First-principles data

La2CoNiO6 (R-3); hybrid DFT (HSE06); largest spin moment on one atom 1.611 μB
CdGe2O5 (P-1), Au incorporated on the Cd sublattice, 1-in-4 replacement; hybrid DFT (HSE06); calculated widest gap near the Fermi level 2.321 eV; calculated gap between filled and empty levels 2.321 eV; net spin moment of the cell 1 μB; largest spin moment on one atom 0.568 μB
In5S8 (I-4m2), neutral S self-interstitial, supercell of 26 atoms; DFT (r2SCAN); largest shift of a host atom 0.419 Å
Ta5Mo4(100) surface (I4/mmm), 19.3 Å thick layer; MS0; density of states within about 0.2 eV of the Fermi level 0.762 states/eV per atom
Fr2TlRhF6 (Fm-3m); DFT (r2SCAN); formation energy -2.39 eV per atom
Sr2Pd4GeAs3 (P-4m2), neutral Pd vacancy (site 3 of 3), supercell of 30 atoms; r2SCAN+rVV10; density of states within about 0.4 eV of the Fermi level 0.488 states/eV per atom
W5Mo (C2/m), (110) surface, 12.0 Å film; r2SCAN+SOC; density of states within about 0.2 eV of the Fermi level 0.629 states/eV per atom
VMnRuZn (F-43m); DFT (r2SCAN) (remark: doubtful); density of states within about 0.4 eV of the Fermi level 0.622 states/eV per atom; spin polarisation near the Fermi level -42.51 %; largest spin moment on one atom 3.329 μB
Yb2FeS4 (I4_1/amd), Cu incorporated on the Fe sublattice, 1-in-4 replacement; SevenNet-0 (machine-learned potential); substitution energy 1.61 eV
Nb2Cr3Si (R-3m); DFT (r2SCAN); lattice constant a 4.804 Å; lattice constant c 12.27 Å
Zr3S (I-4); DFT (r2SCAN); formation energy -0.90 eV per atom
Y3ScIr4 (P4/mmm), neutral Sc vacancy, supercell of 32 atoms; hybrid DFT (HSE06) (remark: doubtful); density of states within about 0.4 eV of the Fermi level 0.289 states/eV per atom
Cs2SnBrI3 (Immm); DFT (r2SCAN); hole mass (harmonic mean over directions) 0.156 m_e
MgZrRh (Pnma); DFT-PBEsol (remark: without LO-TO splitting); highest zone-center phonon frequency 365 cm⁻¹
AgCu2Al (P4mm), neutral Ag vacancy, 32-atom cell, μi = μi(pure element); DFT-PBEsol; formation energy 1.09 eV
RuPt4Cu2Al (P4/mmm), neutral Cu vacancy (next to 4 Al and 8 Pt), 32-atom cell, μi = μi(pure element); hybrid DFT (HSE06) (remark: doubtful: it includes the strain energy of another functional's geometry); formation energy 1.00 eV
Ag3Cu4(100) surface (I4/mmm), 7.1 Å thick layer; DFT (r2SCAN); density of states within about 0.2 eV of the Fermi level 0.333 states/eV per atom
CdO (P63/mmc), (0001) surface, 9.5 Å film; DFT (LDA) (remark: doubtful: it includes the strain energy of another functional's geometry); surface energy 0.88 J/m² [measured: CdO (Fm-3m): mean surface energy = 0.5 J/m² (rough surface enthalpy from heat of dissolution of powder, heat of solution calorimetry)]
Föppl-structure LiO, Zr incorporated on the Li sublattice (site 2 of 2), 1-in-16 replacement; DFT-PBEsol; net spin moment of the cell 2.999 μB; largest spin moment on one atom 0.326 μB
MgCu2SbS4 (I-42m); hybrid DFT (HSE06); density of states within about 0.4 eV of the Fermi level 0.273 states/eV per atom
ScMoO4F(001) surface (C2/m), 14.8 Å thick layer; r2SCAN+D3(BJ); electron affinity 5.08 eV
Pt6Cu5Sb (Immm); PET-OMat-S (machine-learned potential) (remark: without LO-TO splitting); highest zone-center phonon frequency 208 cm⁻¹
V2Cr2GaSe8 (Imm2), neutral Se vacancy (next to 2 Cr and 1 V), 26-atom cell, μi = μi(pure element); PET-OMat-S (machine-learned potential); formation energy 2.38 eV
Ir2PdSi2(100) surface (P4/mbm), 14.0 Å thick layer; HSEsol+SOC (remark: doubtful: it includes the strain energy of another functional's geometry); surface energy 2.52 J/m²
YbAu4 (C2/m), Li incorporated on the Au sublattice, 1-in-24 replacement; hybrid DFT (HSE06) (remark: doubtful: it includes the strain energy of another functional's geometry); substitution energy -0.52 eV
GeSiS3 (P2_1/c), sheet, 2-layer stack; DFT (LDA); electron affinity 3.88 eV
CsAgAu2Se2 (C2/m), neutral Au vacancy, 36-atom cell, from the pure elements; PET-OMat-S+D3(BJ) (machine-learned potential) (remark: doubtful: it relaxed to a cell whose proportions differ from the given one's by over 8%); formation energy 0.68 eV
MnPd4Cu3 (P4/mmm), Ag substituting for Cu (site 2 of 3), 1 in 12; MACE-MPA-0 (machine-learned potential) (remark: not the ground state); substitution energy 0.45 eV
Hf3IrAl3Si2(10-10) surface (P-62m), 5.7 Å thick layer; DFT-PBEsol; work function 3.62 eV
Ba4Pt4In2SnPbGe8 (I4mm); hybrid DFT (HSE06); calculated band gap 0.00 eV
AgCu2SbSe4 (I-42m), neutral Ag-on-Se antisite defect, supercell of 32 atoms; DFT (LDA); density of states within about 0.4 eV of the Fermi level 0.296 states/eV per atom
BaRuIrGe2 (I-4m2), (100) surface, 8.5 Å film; HISS (remark: doubtful: it includes the strain energy of another functional's geometry); surface energy 1.48 J/m²